Simulation summary

According to DD-RSH-CAM, AlGaS2Se (Cm, monoclinic) has a computed bandgap of 2.6 eV.